First-principles data

zinc-blende GaAs (space group F-43m), interstitial N, charge +1, Cs symmetry; RPBE at r²SCAN's lattice (remark: the structure may be metastable in r2SCAN); bond length N-Ga (at the defect, 64-site cell, one k-point): 1.880 Å